Simulation summary

Task: estimate the PBE result for zinc-blende NaCl.
Answer: shear modulus G 3 GPa and Young's modulus E 10 GPa
Measurements on NaCl (Fm-3m) find a Young's modulus of 39.98 GPa (single crystal). Measurements on NaCl (rocksalt, Fm-3m) find a shear modulus of 14.5 GPa.

Task: estimate the PBE result for Al2GdCeO6 (Pmc21, orthorhombic).
Answer: shear modulus G 103.5 GPa and Young's modulus E 260 GPa

Q: What does r²SCAN give for SnPbTh6C2 (Fm-3m, cubic)?
A: The shear modulus G is 50.2 GPa and the Young's modulus E is 127 GPa.

Task: estimate the r²SCAN result for Ni2Y2Ge (Immm, orthorhombic).
Answer: shear modulus G 39 GPa and Young's modulus E 104 GPa

Q: What does r²SCAN give for Al2NiLi (Cmcm, orthorhombic)?
A: The shear modulus G is 22 GPa and the Young's modulus E is 61 GPa.

Q: What does r²SCAN give for Ru2USi2 (I4/mmm, tetragonal)?
A: The shear modulus G is 92 GPa and the Young's modulus E is 234 GPa.

Task: estimate the r²SCAN+rVV10 result for MoRbS2 (P-1, triclinic).
Answer: shear modulus G 45 GPa and Young's modulus E 112 GPa

Q: What does r²SCAN+U give for Cs2KVF6 (Fm-3m)?
A: The shear modulus G is 19 GPa and the Young's modulus E is 49 GPa.

Task: estimate the r²SCAN result for BeCo2Re2Si (C2/m, monoclinic).
Answer: shear modulus G 194.8 GPa and Young's modulus E 485 GPa

Q: What does r²SCAN give for Ga4YbEu (P-6m2, hexagonal)?
A: The shear modulus G is 45 GPa and the Young's modulus E is 107 GPa.

Q: What does r²SCAN give for TaAs (I41md, tetragonal)?
A: The shear modulus G is 104 GPa and the Young's modulus E is 264 GPa.

Q: What does r²SCAN give for NiZrAs (P-62m, hexagonal)?
A: The shear modulus G is 68 GPa and the Young's modulus E is 178 GPa.

Task: estimate the r²SCAN result for GaIn2Au2 (P63/mmc, hexagonal).
Answer: shear modulus G 10 GPa and Young's modulus E 28 GPa

Q: What does PBE give for Ti5B4N3 (P-3m1, trigonal)?
A: The shear modulus G is 199.3 GPa and the Young's modulus E is 477 GPa.

Q: What does r²SCAN give for Sn4In2Au3 (P3m1, trigonal)?
A: The shear modulus G is 11.4 GPa and the Young's modulus E is 32.4 GPa.

Q: What does r²SCAN give for Tc3ReHf2 (R-3m, rhombohedral)?
A: The shear modulus G is 39 GPa and the Young's modulus E is 110 GPa.

Task: estimate the r²SCAN+rVV10 result for TlMn3AlO8 (R3m).
Answer: shear modulus G 34 GPa and Young's modulus E 87 GPa

Task: estimate the r²SCAN result for V2PbBaO6 (I4mm, tetragonal).
Answer: shear modulus G 40 GPa and Young's modulus E 100 GPa

Task: estimate the r²SCAN result for AlMgY (P-62m, hexagonal).
Answer: shear modulus G 48 GPa and Young's modulus E 113 GPa

Q: What does r²SCAN+U give for AlCoO3 (P21/c, monoclinic)?
A: The shear modulus G is 168 GPa and the Young's modulus E is 415 GPa.

Q: What does r²SCAN give for AgScSi (P-62m, hexagonal)?
A: The shear modulus G is 68 GPa and the Young's modulus E is 168 GPa.

Q: What does r²SCAN give for LiGd2MgAl2 (C2/m)?
A: The shear modulus G is 36.9 GPa and the Young's modulus E is 90 GPa.

Q: What does r²SCAN+rVV10 give for Ti2BiNaO6 (Cmc21, orthorhombic)?
A: The shear modulus G is 46 GPa and the Young's modulus E is 116 GPa.

Task: estimate the r²SCAN+rVV10 result for W2AuS4Br (Pmc21, orthorhombic).
Answer: shear modulus G 22 GPa and Young's modulus E 56 GPa

Q: What does r²SCAN+rVV10 give for W4Si8N16Se3 (P1, triclinic)?
A: The shear modulus G is 42.4 GPa and the Young's modulus E is 107 GPa.

Q: What does PBE give for SmRh3B2 (P6/mmm)?
A: The shear modulus G is 102.5 GPa and the Young's modulus E is 264 GPa.

Task: estimate the r²SCAN+rVV10 result for CrLiRbO4 (P31c, trigonal).
Answer: shear modulus G 14 GPa and Young's modulus E 37 GPa

Task: estimate the r²SCAN result for YAsS (Pnma, orthorhombic).
Answer: shear modulus G 60 GPa and Young's modulus E 146 GPa

Task: estimate the r²SCAN+U result for Ac2Al2VO7Br (P4bm).
Answer: shear modulus G 38 GPa and Young's modulus E 103 GPa

Q: What does r²SCAN give for RhNiSe2 (P-3m1, trigonal)?
A: The shear modulus G is 30 GPa and the Young's modulus E is 84 GPa.

Q: What does r²SCAN give for Bi2PbIr3Zr3 (Imm2, orthorhombic)?
A: The shear modulus G is 48 GPa and the Young's modulus E is 129 GPa.

Q: What does r²SCAN give for Ce2NpO6 (P-3m1)?
A: The shear modulus G is 75 GPa and the Young's modulus E is 199 GPa.